Formula, Symmetry, Theory, CIELAB lightness L*, a* coordinate in CIELAB color space, CIELAB b*, CIELAB chroma C*
Zn4Ga2Al, R-3m, DFT (r2SCAN), 95, 0.00, -1, 1
Sr2ZnGa, Fm-3m, DFT (r2SCAN), 82, 0.00, -6, 6